Compound, Case, Theory, Remark, Result
β-Si3N4 (0001) slab with 6.0 surface NH2 and 6.0 surface NH per square nanometer, "etch step (*N)2SiF2 + H(g) → (*N)SiHF2 + *N• (H• breaking the Si-N back bond, from the Si side; once the site has reacted with 1 HF; the site also has a dative bond to *NH2), 1.50 nm² cell", HSE06-D3(BJ)//r2SCAN+rVV10, not checked against measurements, E_ads before reaction (negative = bound) -0.01 eV; reaction energy referenced to the separated reactants 0.51 eV
low-cristobalite SiO2(101) with 4.9 single silanol groups per square nanometre, "reaction O-H* + Si(nPr)Cl3 → O-Si(nPr)Cl2* + HCl (first ligand exchange), 1.63 nm² cell", ωB97M-V//r2SCAN+rVV10 with a CCSD(T) cluster correction, not checked against measurements, E_ads before reaction (negative = bound) -0.65 eV; ΔE_rxn from the separated reactants to the separated products -0.59 eV; energy change from separated reactants to products still adsorbed on the surface -1.03 eV; product desorption energy 0.45 eV